Simulation summary

WC predicts that the (100) surface of Mn2Pd6Ag (C2/m) (8.2 Å film) (remark: not the ground state) has a work function of 4.36 eV.
GAM gives Li<sub>2</sub>AgAsS<sub>4</sub> (I-42m, tetragonal) a direction-averaged hole mass m<sub>h</sub> (harmonic mean) of 1.419 m₀.